Compound  Space group  Functional  Result  observed
TmB2C  R-3m  r2SCAN  mass per unit volume 7.74 g cm⁻³; formation energy ΔE_cp relative to the most competing phases 73 meV per atom; DOS at the Fermi level 0.20 per eV per atom  -
Sn2Ge  P42/ncm  r2SCAN  mass per unit volume 5.38 g cm⁻³; formation energy ΔE_cp relative to the most competing phases 42 meV per atom; cohesive energy E_c 3.42 eV atom⁻¹  -
PdZn5  P-62m  r2SCAN  mass per unit volume 8.62 g cm⁻³; formation energy ΔE_cp relative to the most competing phases 23 meV per atom; cohesive energy E_c 2.16 eV atom⁻¹; DOS at the Fermi level 0.25 per eV per atom  -
PdSeS  P212121  r2SCAN+rVV10  mass per unit volume 5.85 g cm⁻³; formation energy ΔE_cp relative to the most competing phases 14 meV per atom; cohesive energy E_c 3.71 eV atom⁻¹  -
Mg2AlO2(BO3)  P2/m  r2SCAN  mass per unit volume 3.34 g cm⁻³; cohesive energy E_c 5.99 eV atom⁻¹  -
Si3P4  C2/m  r2SCAN  mass per unit volume 2.04 g cm⁻³; cohesive energy E_c 4.06 eV atom⁻¹  -
NaLa3O4  Pm-3m  r2SCAN  mass per unit volume 6.40 g cm⁻³; formation energy ΔE_cp relative to the most competing phases 135 meV per atom; DOS at the Fermi level 0.23 per eV per atom  -
Bi3TaO7  C2221  r2SCAN+rVV10  mass per unit volume 9.44 g cm⁻³; formation energy ΔE_cp relative to the most competing phases 20 meV per atom; cohesive energy E_c 5.22 eV atom⁻¹  Bi3TaO7 (phase not stated): density 9.327 g/cm³ (from XRD lattice parameters)
CuGaCl4  P-42c  r2SCAN+U+rVV10  mass per unit volume 3.20 g cm⁻³; formation energy ΔE_cp relative to the most competing phases -48 meV per atom  -
KBeAlAsP  Imm2  r2SCAN+rVV10  mass per unit volume 2.90 g cm⁻³; formation energy ΔE_cp relative to the most competing phases -7 meV per atom; cohesive energy E_c 3.66 eV atom⁻¹  -
SrCaGa4I8  I-4  r2SCAN  mass per unit volume 4.53 g cm⁻³; formation energy ΔE_cp relative to the most competing phases 126 meV per atom; cohesive energy E_c 2.75 eV atom⁻¹  -
Ba4InSb3O12  P4/mmm  r2SCAN+rVV10  mass per unit volume 6.92 g cm⁻³; formation energy ΔE_cp relative to the most competing phases 13 meV per atom; cohesive energy E_c 5.07 eV atom⁻¹  -